Ga4Rh2Sc in R-3m, #166 / HSE12s / calculated VBM–CBM gap 0.00 eV